Computed values

At the MACE-MPA-0+D3(BJ) (machine-learned potential) level, BiTaC₂ [R3m] (remark: doubtful: it relaxed to a cell whose proportions differ from the given one's by over 8%) shows a V/N of 17.1 Å^3/atom.